Calculated properties

AsTe₂ [No. 164] / r2SCAN+rVV10 / L* value 95 / colour parameter a* 0.00 / CIELAB yellow-blue coordinate b* 1 / colour coordinate C* (CIELAB) 1
MgTa4Se8 [P63/mmc] / r²SCAN / L* value 61 / colour parameter a* 3 / CIELAB yellow-blue coordinate b* -3 / colour coordinate C* (CIELAB) 5
PdVS2 [R-3m] / r²SCAN / L* value 74 / colour parameter a* -1 / CIELAB yellow-blue coordinate b* 8 / colour coordinate C* (CIELAB) 8
ScPd₅ [No. 65] / r²SCAN / L* value 78 / colour parameter a* -1 / CIELAB yellow-blue coordinate b* -5 / colour coordinate C* (CIELAB) 5